First-principles data

At the RPBE against the same mixture relaxed again level, orthorhombic Ba3TeS2 in Pnma (compare: mixture) shows a RPBE energy relative to the mixture of competing phases of 37 meV atom⁻¹. According to r2SCAN+U, Cu3Os4O12 in Im-3 has an E_f of -1.05 eV atom⁻¹.